First-principles data

## hafnium diffusion along the Σ5 (310)[001] symmetric tilt grain boundary in fcc rhodium
r²SCAN results
remark: this method missed its lab check; may depend on the cell's width
activation energy including any defect formation (along [1-30]): 2.44 eV
activation energy in the easiest direction minus the bulk's: -1.28 eV
activation energy in the easiest direction minus the bulk's, plus the segregation energy: -1.93 eV

## silicon diffusing through bulk copper
RPBE results
remark: the same calculation in r2SCAN missed its lab check
activation energy including any defect formation: 1.56 eV

## Y diffusion along the (10-11)[1-210] symmetric tilt grain boundary in hcp Ru
GGA-PBEsol results
remark: the same calculation in r2SCAN missed its lab check
activation energy including any defect formation (along [1-210]): 3.71 eV
activation energy including any defect formation (along [10-1-2]): 4.47 eV
activation energy in the easiest direction minus the bulk's: -0.89 eV
activation energy in the easiest direction minus the bulk's, plus the segregation energy: -1.68 eV

## chlorine diffusion along the Σ=5 (001) twist boundary of face-centred cubic Ir
GGA-PBEsol results
remark: the same calculation in r2SCAN missed its lab check
activation energy including any defect formation (along [310]): 2.36 eV
activation energy including any defect formation (along [-130]): 2.36 eV

## Ru diffusion along the Σ3 (111)[1-10] symmetric tilt grain boundary in bcc Mo
GGA-PBEsol results
remark: the same calculation in r2SCAN missed its lab check
activation energy including any defect formation (along [1-10]): 2.24 eV
activation energy including any defect formation (along [11-2]): 2.24 eV
activation energy in the easiest direction minus the bulk's: -1.52 eV
activation energy in the easiest direction minus the bulk's, plus the segregation energy: -2.63 eV